{"compound": "delafossite CuAlO2", "space_group": "R-3m", "system": "at 8 GPa", "method": "GW (G0W0 from PBE)", "calculated lowest direct bandgap [eV]": 3.473}